crystal & space group & system & theory & lattice parameter a [Å] & lattice parameter b [Å] & c-axis length [Å] & mean dopant–neighbour distance over the 4 closest atoms [Å] & change in average atomic volume [%] \\
\hline
GaAl4PAs4 & Cm & Ge substituting for As (site 4 of 4), 1 in 16 & r2SCAN & 20.75 & 3.977 & 5.651 & 2.441 & 0.295 \\